Calculated properties

Compound  Space group  System  Functional  Remark  Result
oxygen vacancy with incorporated nitrogen near the interface of amorphous SiO2 on amorphous InGaZnO4, model 2  -  within non-crystalline InGaZnO4, 6.6 Å from interface no. 1  HISS  one site in one model; a metastable level in HSE06; the same calculation in HSE06 missed its lab check  thermodynamic transition level ε(0/-1) relative to the valence band maximum of amorphous InGaZnO4 1.81 eV
dissociation of adsorbed AlH2I into adsorbed AlHI and H on the Al/Rh-terminated RhAl(110) surface  -  -  r2SCAN+rVV10//rev-vdW-DF2  this method puts whole depositions too far uphill; a bond is so stretched that an adsorbate may be little more than its pieces  reaction energy with each species adsorbed separately -0.16 eV
Ti at the Mo(110)/Si-terminated 3C-SiC(111) coincidence interface  -  solute coverage 1 atom per 0.84 nm², 6:5 coincidence cell, 19.5° rotation, SiC strained 2.3% and 0.2%  DFT-r2SCAN  not checked against measurements; an idealized interface, with no sites tried inside the SiC  impurity segregation energy from substitutional solution in bulk molybdenum, energetically most favourable site (negative if bound) -0.19 eV
GaAs  -  (Si_Ga–V_As) defect complex, M_tot = 0 μ_B at q = +2, M_tot = 1 μ_B at q = +1, metastable state at q = +2  HISS  one charge is never the lowest (negative U); the pair isn't bound at some charges; one vibration describes it poorly; such barriers missed their lab check, and real ones can be far lower  classical h⁺ capture barrier (CCD curve crossing, q_initial = +1) 0.03 eV
HF/α-Al2O3(1-102) (clean surface)  -  coverage 0.82 per nm², reacted: split into F (on Al) and H (on O), 1 F-H bond opened  r2SCAN+rVV10  -  QTAIM net charge on the adsorbate's original atoms -0.23 e; adsorption-induced vacuum level shift 0.29 eV
loss of one O atom from adsorbed CH3C(N)NC(CH2)CH2O to the Cu(111) surface, leaving CH3C(N)NC(CH2)CH2* and O*  -  -  harmonic transition-state theory on optB88-vdW//rev-vdW-DF2  the same calculation in rev-vdW-DF2 missed its lab check on barriers  log10 of the forward rate coefficient in s⁻¹ at 200 °C 3.0; log10 of the forward rate coefficient in s⁻¹ at 300 °C 4.6; log10 of the forward rate coefficient in s⁻¹ at 400 °C 5.8; 300 °C reverse rate constant per site at unit coverages, log10(k/s⁻¹) 6.8
dissociation AlH(Me-amd)* → AlH* + Me-amd* on the Al/Ir-terminated IrAl(110) surface  -  Me-amd: N,N'-dimethylacetamidinate  rev-vdW-DF2  -  Al-N bond length in the transition state (breaking bond) 3.00 Å; modulus of the imaginary harmonic frequency of the transition structure on a rigid slab 16 cm-1; total net Bader charge of the adsorbed species in the TS geometry 0.60 e; change in forward activation energy on including zero-point energy 0.02 eV
gaseous ScCl3(NH3)  -  name: amminetrichloroscandium  ωB97X-D3(BJ)  -  distance between the central Sc atom and a coordinating Cl atom 2.297 Å; Sc–N interatomic distance 2.256 Å; angle Cl-Sc-Cl 118 deg; smallest Cl–Sc–N valence angle 97 deg; widest Cl–Sc–N angle 98 deg
amorphous porous organosilicate (SiCOH) with a 2:3 molar ratio of methyl groups to silicon (Si27C18O45H54 structural model)  -  one CO molecule  r2SCAN+rVV10  not checked against measurements; the glass is a bond-switching model; in some cells what the saddle joins is unconfirmed, or a lower path may be missing, or the top is approximate, as no saddle converged, or the gas only turns or shifts at the saddle  gas permeation barrier, taken as the maximum insertion energy along the easiest path through the glass with respect to the free gas (median of 5 supercells) -0.13 eV; permeation barrier including zero-point energy, from the gas phase to the top of the easiest path through the glass (median over 5 cells) -0.12 eV; median migration energy E_m of 5 model cells (deepest site to the peak of the lowest-barrier path across the glass) 0.11 eV; zero-point-corrected migration barrier (maximum along the most favorable pathway through the glass, referenced to the deepest site, median of 5 simulation cells) 0.10 eV
clean RuAl(110) surface  -  surface Al atom (bonded to 6 Ru and 4 Al, and to Cl of the adsorbate; 0.1 Å below the adsorbate-free surface's top heavy atom) beside reacted TaCl5 (split into Cl4Ta (on Al and Ru) and Cl (on Al and Ru)), adsorbed at a surface density of 1.00 × 10¹⁴ per cm²  RPBE ΔSCF on r2SCAN+rVV10 geometries  its lab check passed, but had no case like this; its calibration, in a metal, may not carry over; other products may be lower  aluminum 2p3/2 electron binding energy below the Fermi level after calibration against a single experimental peak 72.43 eV
AlN  -  P_N, charge +1, spin 1/2, about C3v symmetry, nucleus: P with 4 Al at 2.22 to 2.42 Å, part of the defect and with the most spin  DD-PBE0 on HSE06 geometries  the isotropic part lacks core polarization  isotropic hfcc a(³¹P) 35.0 MHz; dipolar ³¹P hyperfine coupling T (A∥ = A_iso + 2T) 208 MHz
clean (110) surface of molybdenum  -  one impact of a neutral 25 eV Ar atom, incident along the normal, aimed at a point 0.1 Å from the middle of the widest gap between the top atoms, on a line that passes 1.56 Å from Mo at the top and 1.72 Å from Mo at the top, slab at 0 K, at the moment of the greatest force on the projectile  r2SCAN+rVV10 on r2SCAN geometries  not checked against measurements; one trajectory, not a mean  system potential energy measured from that of the unperturbed target and the free projectile 13.62 eV
(100) germanium with a 2×1 dimer reconstruction and every dimer atom singly H-terminated  -  etch step (*Ge)2(*GeH)GeH + CF2(g) → (*Ge)2GeH-CF2-*GeH (CF2 inserting into the Ge-Ge dimer bond), 1.28 nm² surface cell  r2SCAN+rVV10  -  length of the new Ge-C bond in the product (shorter of two) 2.02 Å; length of the new Ge-C bond in the product (longer of two) 2.02 Å
InCl2⁻ formation by electron attachment to gas-phase InFCl2 with loss of a neutral fluorine atom  -  -  ωB97M-V//ωB97X-D3(BJ)  not checked against measurements  0 K thermochemical threshold energy 1.18 eV
CdTe  F-43m  γ-line for a rigid shift of 1/2[1-10] on the (111) plane, shuffle set, p = 10×10²⁰ cm⁻³  LDA on r2SCAN geometries  not checked against measurements  unstable stacking-fault energy, also relaxed sideways 401 mJ/m²
2nd TS for Si-O cleavage with HF2⁻(aq) as the etching species and the Si(OH)2F-OSiH3 cluster standing in for SiO2  -  3 further explicit waters, etchant at 1 mol/L, associative path; at this point: Si-O breaks and H transfer  B3LYP-D4/C-PCM  -  distance between the central Si and the leaving O 2.142 Å; magnitude of the imaginary vibrational frequency 126 cm-1
the gas-phase ion-pair formation e⁻ + Co(allyl)(CO)3 → Co(CO)3⁺ + allyl⁻ + e⁻  -  -  B2GP-PLYP-D3(BJ)//ωB97X-D3(BJ)  not checked against measurements; the double hybrid and the other functionals disagree  0 K thermochemical threshold energy 10.72 eV
Ta4N5  I4/m  -  RPBE//rev-vdW-DF2  not checked against measurements  harmonic-phonon reaction enthalpy for formation from solid Ta and N2 gas (298 K, 1 bar) -0.895 eV/atom
wurtzite GaN with Ca on 4.17% of the cation sites and Hf on 4.17% of the cation sites  -  stress-free, one quasi-random Ga44Ca2Hf2N48 cell, uniform polarization reversal through the layered hexagonal structure  r2SCAN+rVV10  -  transition-state volume per cation 22.77 Å3; ratio of lattice constants c/a at the transition state 1.398; computed bandgap energy (at the transition state) 1.80 eV
amorphous In-Ga-Zn-O (In:Ga:Zn = 1:1:2)  -  O atom (bonded to 2 Ga and 1 Zn at 1.84 to 1.96 Å), no defects, quench #4  LAK on r2SCAN geometries  such values missed their lab check; a learned potential made the glass  ¹⁷O quadrupolar coupling constant C_Q 5.26 MHz
an interstitial O2 molecule in amorphous In-Ga-Zn oxide (In:Ga:Zn = 5:1:3)  -  at a site beside a void where it rests at charge 0 as a triplet O2 molecule, with O bonded to Zn at 2.40 Å, In at 2.62 Å, and O bonded to no metal, Fermi level at the conduction band minimum, against O2 gas  HSE06 (relaxed in HSE06)  a learned potential made the glass; not checked against measurements, and a related check on crystals missed; without dispersion; one site in one model  E_f (q = 0) 1.55 eV; E_f (q = -1) 1.03 eV; E_f (q = -2) 0.61 eV
gas-phase reaction WF4Cl2 → WF4Cl + Cl  -  -  PBE0-D3(BJ)  -  reactant W-Cl distance to the leaving group 2.269 Å; summed Wiberg-Mayer bond order to the departing ligand 0.94; compliance-based force constant of the bond that breaks 265 N/m; q_Bader(leaving ligand) in the reactant -0.43 e; vertical bond dissociation energy, electronic energy only 390 kJ mol⁻¹
gas-phase reaction CH3NH2 → CH3 + NH2  -  -  CCSD(T)//PBE0-D3(BJ)  -  molar reaction enthalpy at 298 K 347.5 kJ mol⁻¹
MgF2(110)  -  reaction Mg(hfac)* + F* + Hhfac(g) → Mg(hfac)2* + HF(g) at a top Mg atom (originally bonded to 5 F), 1.58 nm² surface cell  rev-vdW-DF2//r2SCAN+rVV10  not checked against measurements; a state may be metastable  reaction energy of the ligand's uptake 0.72 eV
gas-phase oxidative addition Ir(EtCp) + CH3OH → IrH(CH3O)(EtCp)  -  -  transition-state theory with Eckart tunneling on r2SCAN-D4//ωB97X-D3(BJ)  the same calculation in ωB97M-V missed its lab check on rates; needs a change of spin, so may be far slower; overstated, as the saddle lies below the reactants; may be far slower at low pressure; strong spin-orbit coupling is left out  log10 k_HPL (singlet pathway, T = 100 °C, k in cm³/molecule/s) -9.4; log10 k_HPL (singlet pathway, T = 200 °C, k in cm³/molecule/s) -9.3; log10 k_HPL (singlet pathway, T = 300 °C, k in cm³/molecule/s) -9.3; log10 k_HPL (singlet pathway, T = 400 °C, k in cm³/molecule/s) -9.5
gas-phase reaction SiH3Cl + NH3 → SiH2Cl(NH2) + H2  -  -  transition-state theory on ωB97M(2)//PBE0-D3(BJ)  not checked against measurements; the barrier from the reactants' complex may be much higher  log10 k_eff (s⁻¹) per molecule at 100 Pa co-reactant pressure and 200 °C -13.2; log10 k_eff (s⁻¹) per molecule at 100 Pa co-reactant pressure and 300 °C -10.4; log10 k_eff (s⁻¹) per molecule at 100 Pa co-reactant pressure and 400 °C -8.3
amorphous SiO2 with 4.1×10¹⁴ OH/cm²  -  reaction O-H* + MoCl5 → O-MoCl4* + HCl at a full inhibitor layer of ethanol (bound by EtOH + OH* → C2H5O* + H2O; 3.4 per nm²), 1.45 nm² supercell  HSE06-D3(BJ)//r2SCAN+rVV10  not checked against measurements; one patch of a glass that a learned potential made; other bonds change too; the slab has a lower form  reaction energy with the products still adsorbed, referenced to the separated reactants 0.65 eV; overall energy change of reaction from isolated reactants to isolated products -0.01 eV
gas-phase reaction [AlCl2(NEt2)]2 → 2 AlCl2(NEt2)  -  -  a collision-limit estimate on CCSD(T)//PBE0-D3(BJ)  not checked against measurements  log₁₀ of the upper-bound high-pressure-limit rate coefficient in s⁻¹ at 200 °C -8.7; log₁₀ of the upper-bound high-pressure-limit rate coefficient in s⁻¹ at 300 °C -3.6; log₁₀ of the upper-bound high-pressure-limit rate coefficient in s⁻¹ at 400 °C 0.0
amorphous In-Ga-O with In:Ga = 1:5  -  O atom (bonded to 3 Ga; 2.53 Å from the defect) at an O vacancy holding two H (charge 0; as two H on metals; the missing O was bonded to 3 Ga; nearest metals Ga at 2.0 Å, Ga at 2.0 Å, Ga at 2.5 Å, Ga at 3.2 Å and Ga at 3.6 Å)  LAK on r2SCAN geometries  such values missed their lab check; a learned potential made the glass  ¹⁷O quadrupolar coupling constant C_Q 4.98 MHz
amorphous In-Ga-Zn-O (In:Ga:Zn = 2:3:1)  -  In atom (bonded to 5 O at 2.07 to 2.21 Å), no defects, quench #1  HSE06 on r2SCAN geometries  such values missed their lab check, which had only other elements; a learned potential made the glass  QCC C_Q for In-115 -150 MHz
InGaZnO4 with an amorphous structure  -  O atom (bonded to 2 Ga and 1 Zn; 3.43 Å from the defect) at interstitial H (charge +1; as a hydroxyl; nearest metals Ga at 2.5 Å, Zn at 2.5 Å, Zn at 2.7 Å, Ga at 2.7 Å and Ga at 2.8 Å)  DFT-r2SCAN  such values missed their lab check; a learned potential made the glass; includes a lasting rearrangement of the glass  ¹⁷O quadrupolar coupling constant C_Q 4.98 MHz; EFG asymmetry parameter η 0.50
Si-O bond breaking by OH⁻(aq) in SiO2 modeled as a Si(OH)3-OSi(OH)3 cluster  -  explicit solvation by 3 further H2O, 1 mol dm⁻³ etchant, associative mechanism as an alternative to the lowest route found  r2SCAN-D4/SMD//B3LYP-D4  this method missed its lab check  maximum Gibbs energy rise from the reactants or any minimum to a later transition state at 25 °C 60.3 kJ mol⁻¹